Simulation summary

We ran PBE+D3(BJ) on a neutral vacancy on the bismuth sublattice in BiLa4Sb [I4mm] (30-atom cell) and found that its density of electronic states g(E) within roughly 0.4 eV on either side of the Fermi level is 1.204 states/eV per atom.

When indium at the aluminum position (next to 8 Al, 2 Nb and 2 Ta) in ordered Ta0.5Nb0.5Al3 [C2/m] (1 in 36) is calculated with r2SCAN meta-GGA, the density of electronic states g(E) within roughly 0.4 eV on either side of the Fermi level is 0.143 states/eV per atom.

We ran r²SCAN+D3(BJ) on strontium at the barium position in BaSn5 [P6/mmm] (25% Sr) (remark: doubtful) and found that its density of electronic states g(E) within roughly 0.4 eV on either side of the Fermi level is 0.467 states/eV per atom.

When bismuth at the tungsten position in NbSe4W [P-6m2] (1 in 4) is calculated with GGA-PBEsol, the density of electronic states g(E) within roughly 0.4 eV on either side of the Fermi level is 0.534 states/eV per atom.

We ran GGA-PBEsol on phosphorus at the nitrogen position (next to 6 Ti) in N5Nb2Ti3 [I4/mmm] (10% P) and found that its density of electronic states g(E) within roughly 0.4 eV on either side of the Fermi level is 0.444 states/eV per atom.

We ran GGA-PBE on a neutral vacancy on the hafnium sublattice (6-fold site) in Hf2Mn [Fd-3m] (24-atom cell) and found that its density of electronic states g(E) within roughly 0.4 eV on either side of the Fermi level is 0.974 states/eV per atom.

We ran GGA-PBEsol on Cl substituting for Te in PtBiTe [P213] (1 in 8) and found that its density of electronic states g(E) within roughly 0.4 eV on either side of the Fermi level is 0.435 states/eV per atom.

When a neutral vacancy on the tellurium sublattice (next to 1 Ga and 3 Li) in GaLiTe2 [R3m] (28-atom cell) is calculated with DFT-LDA, the density of electronic states g(E) within roughly 0.4 eV on either side of the Fermi level is 0.066 states/eV per atom.

We ran GGA-PBEsol on platinum on a lattice site (site 2 of 2) in 4H-Ag [P6_3/mmc] (1 in 36) (remark: doubtful) and found that its density of electronic states g(E) within roughly 0.4 eV on either side of the Fermi level is 0.297 states/eV per atom.

We ran PBE+rVV10L on tin at the arsenic position in AsBr3Y2 [P4/mmm] (1 in 4) and found that its density of electronic states g(E) within roughly 0.4 eV on either side of the Fermi level is 0.187 states/eV per atom.

We ran GGA-PBE on Ta substituting for Mo in MoSiC2 [P63mc] (12.5% Ta) (remark: doubtful: the average over energy may be far from the value at the Fermi level itself, and can even change the other way) and found that its density of electronic states g(E) within roughly 0.4 eV on either side of the Fermi level is 0.435 states/eV per atom.

When Ge8SnSi [Cm] is calculated with GGA-PBE, the density of electronic states g(E) within roughly 0.4 eV on either side of the Fermi level is 0.055 states/eV per atom and the energy relative to the composition-weighted average of Ge4Si and Ge4Sn in their Imm2 forms is 5.567 meV/atom.

When a neutral Al-on-Sc antisite (next to 4 Al and 8 Pd) in Sc2Pd3Al3 [P-4m2] (32-atom cell) is calculated with r2SCAN meta-GGA, the density of electronic states g(E) within roughly 0.4 eV on either side of the Fermi level is 0.611 states/eV per atom.

We ran r2SCAN meta-GGA on N4Ta3W [P-6m2] and found that its density of electronic states g(E) within roughly 0.4 eV on either side of the Fermi level is 0.265 states/eV per atom.

When bromine at the sulfur position (site 3 of 3) in NbS3SeW [P3m1] (16.7% Br) is calculated with r2SCAN meta-GGA, the density of electronic states g(E) within roughly 0.4 eV on either side of the Fermi level is 0.508 states/eV per atom.

When a neutral C vacancy (next to 1 Mo and 3 Si) in HfMoSi2C4 [P3m1] (32-atom cell) is calculated with r2SCAN meta-GGA (remark: doubtful), the density of electronic states g(E) within roughly 0.4 eV on either side of the Fermi level is 0.189 states/eV per atom.

When a neutral vacancy on the oxygen sublattice (site 1 of 3) in O13Pb4Ru4 [I-4m2] (42-atom cell) is calculated with RPBE, the density of electronic states g(E) within roughly 0.4 eV on either side of the Fermi level is 0.555 states/eV per atom.

We ran vdW-DF-cx on a neutral vacancy on the gallium sublattice in Al2GaP4Sc [P4/mmm] (under +3% of biaxial strain in the (001) plane, 32-atom cell) and found that its density of electronic states g(E) within roughly 0.4 eV on either side of the Fermi level is 0.379 states/eV per atom.

When C2TaTi [R-3m] is calculated with GGA-PBE, the density of electronic states g(E) within roughly 0.4 eV on either side of the Fermi level is 0.285 states/eV per atom.

When hcp Mg is calculated with GGA-PBE, the density of electronic states g(E) within roughly 0.4 eV on either side of the Fermi level is 0.392 states/eV per atom.

We ran GGA-PBE on a neutral vacancy on the oxygen sublattice (next to 2 Nb and 2 Ta) in BaNb2O6Ta [Amm2] (30-atom cell) and found that its density of electronic states g(E) within roughly 0.4 eV on either side of the Fermi level is 0.339 states/eV per atom.

When Fe6Co3PdNi2 [Cmmm] is calculated with GGA-PBEsol, the density of electronic states g(E) within roughly 0.4 eV on either side of the Fermi level is 1.034 states/eV per atom, the spin polarization near the Fermi level is -35.45 % and the maximum site-projected spin moment is 2.618 μ_B.

We ran DFT-LDA on antimony at the silicon position in NiSi2 [R-3m] (under -2% of biaxial strain in the (111) plane, 25% Sb) and found that its density of electronic states g(E) within roughly 0.4 eV on either side of the Fermi level is 0.343 states/eV per atom.

When arsenic at the tin position (8-fold site) in Ba5Sn3 [Fmmm] (1 in 12) is calculated with r2SCAN meta-GGA, the density of electronic states g(E) within roughly 0.4 eV on either side of the Fermi level is 0.469 states/eV per atom.

We ran PBE+rVV10L on C4Si2VW [P3m1] and found that its density of electronic states g(E) within roughly 0.4 eV on either side of the Fermi level is 0.472 states/eV per atom.

When a neutral antimony interstitial in Ge2Sb2SnTe6 [Cm] (33-atom cell) is calculated with rVV10 (remark: doubtful), the density of electronic states g(E) within roughly 0.4 eV on either side of the Fermi level is 0.376 states/eV per atom.

We ran DFT-LDA on a two-dimensional crystal of Te4TiW and found that its density of electronic states g(E) within roughly 0.4 eV on either side of the Fermi level is 0.782 states/eV per atom.

We ran DFT-LDA on a neutral vacancy on the silicon sublattice (site 3 of 4) in LaSi4Ti3 [Pm] (32-atom cell) and found that its density of electronic states g(E) within roughly 0.4 eV on either side of the Fermi level is 0.729 states/eV per atom.

We ran r2SCAN meta-GGA on Ru2Pt2NiAl5 [P4mm] and found that its density of electronic states g(E) within roughly 0.4 eV on either side of the Fermi level is 0.372 states/eV per atom.

When lead at the aluminum position (next to 2 Cu and 2 Ru) in Al6Cu2Ru [Cmmm] (8.33% Pb) is calculated with GGA-PBEsol, the density of electronic states g(E) within roughly 0.4 eV on either side of the Fermi level is 0.449 states/eV per atom.

We ran DFT-LDA on silicon at the aluminum position (site 3 of 4) in Al7Cu [C2/m] (under -3.6% of biaxial strain in the (001) plane ({111} on the underlying cubic axes), 14.3% Si) and found that its density of electronic states g(E) within roughly 0.4 eV on either side of the Fermi level is 0.366 states/eV per atom.

We ran r2SCAN meta-GGA on ordered W0.75Mo0.25Ge0.25Si1.75 [I4mm] and found that its density of electronic states g(E) within roughly 0.4 eV on either side of the Fermi level is 0.118 states/eV per atom.